DFT results

compound, space group, case, method, remark, result
W at the coincidence interface of Cu(111) with Ta-terminated WC-type TaN(0001), -, "one solute atom per 0.66 nm², matched at 4:3 surface cells, rotated by 30°, TaN strained by -0.6% and -0.6%", RPBE, "not checked against measurements; an idealized interface, with no sites tried inside the TaN", "minimum segregation energy over all sites, relative to a substitutional site in bulk Cu (negative if bound) -1.10 eV"
Ga–P bond cleavage in Ga(OH)2(H2O)-PH2 (a cluster model of GaP) by H3PO4 in aqueous solution, -, "6 further explicit waters, etchant at 1 mol/L, a path on which the metal first binds the new group", ωB97M-V/C-PCM//B3LYP-D4, "this method missed its lab check; the metal has fewer neighbors than in many solids, so may react far more easily than its film; the metal may hold too few waters; ωB97M-V's barriers on metals are below measured ones", activation free energy at 25 °C (largest rise from the reactants or any earlier minimum) 74.1 kJ mol⁻¹; base-10 logarithm of the per-bond Eyring rate in s⁻¹ at 25 °C and an etchant concentration of 1 mol L⁻¹ -0.2
"SiO2(101) (α-cristobalite, 4.9 single silanols/nm²)", -, "band of the Hf-O stretch of OH bonded to Hf (the 3rd highest in wavenumber of 3 such; one mode per cell) at the reacting site after the step O-Hf(C5H5)(OH)2* + H2O → O-Hf(OH)3* + CpH (earlier: HfCp(NMe2)3 binds at O-H and loses NMe2 as HNMe2, then H2O replaces the grafted group's NMe2 with OH, releasing HNMe2 (twice)), 1.6 nm² cell", GGA-PBEsol, the product may have lower forms, bond length averaged over the stretching bonds 2.007 Å
β-Si3N4(0001) with 6.0 NH2 and 6.0 NH per nm², -, "gain peak (mostly the antisymmetric N-H stretch of hydrogen-bonded NH2 bonded to Si) in the infrared difference spectrum (after less before, reacting groups only, field normal to the surface, 20 cm-1 line width) of the step N-H* + Ru(EtCp)(dmpd) → N-Ru(EtCp)* + Hdmpd (dmpd = 2,4-dimethylpentadienyl), 1.5 nm² cell", r2SCAN+rVV10, such values missed their lab check in r2SCAN+rVV10; the product may have lower forms, harmonic frequency ω 3561 cm-1
InF3(01-12), -, "ligand transfer F* + SiHCl(CH3)2 → Cl* + SiHF(CH3)2, which hands Cl to a top In atom (originally bonded to 6 F), 1.17 nm² cell", rev-vdW-DF2//r2SCAN+rVV10, r2SCAN+rVV10 missed its lab check on barriers; a more strongly bound state lies off this path, "E_a,overall (largest rise from any state to a later one, incl. desorption) 0.38 eV"
a free-standing (10-10) film of 6 cation layers cut from wurtzite (P63mc) GaN, -, "2×1 cell, bare", r2SCAN+rVV10, not checked against measurements, "interlayer separation Δz between cation planes 1 and 2 (plane 1 at the surface, two-face average) 2.683 Å; interlayer separation Δz between cation planes 2 and 3 (plane 1 at the surface, two-face average) 2.744 Å; interlayer separation Δz between cation planes 3 and 4 (plane 1 at the surface, two-face average) 2.750 Å"
rutile TiO2/ZrO2 (100) superlattice, -, "7 and 1 cation planes in turn, stress-free, space group P2, the ideal rutile cell's axes", r2SCAN+rVV10, not checked against measurements; the rutile cell can't hold a distortion that may lower it, "unit-cell edge length a 4.620 Å; b-axis length 4.609 Å; lattice constant c 2.995 Å; volume per f.u. 31.89 Å^3; maximum absolute deviation of the lattice angles α, β, γ from 90° 0.1 °"
"Sn-doped BAs (F-43m, 5.7×10²⁰ cm⁻³, 1.56% of B sites substituted)", -, "periodic array of neutral dopants, at the undoped r2SCAN lattice, no spin-orbit coupling", HSE06 on r2SCAN geometries, not checked against measurements, electron–dopant scattering potential (rms matrix element × cell volume) for states 0.66 Å⁻¹ apart and 0.01 eV from the band edge 5 eV Å³
water-solvated [WO(C7H4O3)(OH)2(H2O)] complex, -, "distorted octahedral, singlet, ligand bound by 1 carboxyl O and 1 phenolic O; ligand, in any protonation state: salicylate", ωB97M-V/SMD//B3LYP-D4 with no outer waters, -, IAO partial charge of W 2.13 e; intrinsic atomic orbital charge on the salicylate ligand -1.01 e; OH2 ligand group charge from intrinsic atomic orbital analysis 0.14 e; mean IAO partial charge on the OH ligands -0.33 e; oxo oxygen partial charge from intrinsic atomic orbital analysis -0.59 e; IAO charge on the most positive H 0.439 e
diamond cubic silicon, Fd-3m, "Co–Zn complex (Co_i–Zn_Si), charge -1, spin 1, about C3v symmetry, nucleus: Zn with 4 Si at 2.30 to 2.43 Å and 1 Co at 2.40 Å, part of the defect, 2.4 Å from the atom with the most spin", r2SCAN on HSE06 geometries, the isotropic part lacks core polarization, isotropic hyperfine coupling constant of ⁶⁷Zn -2.81 MHz; Zn-67 anisotropic HFCC A_dip (A∥ = A_iso + 2A_dip) -1.78 MHz
"a-SiOC (9 at.% C, H-free, Si42C10O64 supercell)", -, "reaction Si-O + HBr → Si-Br + H-O of one molecule with one Si-O bond, at one 1.67 Å bond picked as typical, with the attacked Si bonded to 3 O and 1 C, and the leaving O to 2 Si at an angle of 131° to the bond", rev-vdW-DF2 on r2SCAN+rVV10 geometries, the same calculation in r2SCAN+rVV10 missed its lab check on reaction energies; the glass is a bond-switching model, "energy change on reaction, starting from the free gas and the gas-free glass (negative when favoured) 1.42 eV"
ZrB2 (zirconium diboride), P6/mmm, "Sn diffusing by the vacancy mechanism, on Zr's site, paired with a vacancy of Zr", RPBE on r2SCAN geometries, not checked against measurements; activation energies built on it missed their lab check, "migration energy in the (001) plane 4.98 eV; upper limit on the migration energy for diffusion in all three dimensions 8.21 eV; maximum saddle-point energy of the dopant-moving jumps, with the lowest dopant–vacancy pair as zero 0.75 eV"